First-principles data

Crystal & System & Method & Remark & Total electron ionization (EI) cross-section maximum [Å²] \\
\hline
gaseous BMe(OtBu) & name: (tert-butoxo)(methyl)boron & binary-encounter-Bethe (BEB) theory on Hartree-Fock orbitals with an ωB97M-V threshold & this method missed its lab check & 16.5 \\
gaseous AlH(NiPr2) & name: (diisopropylamido)hydridoaluminium & binary-encounter-Bethe (BEB) theory on G0W0 levels//ωB97X-D3(BJ) & this method missed its lab check & 24.1 \\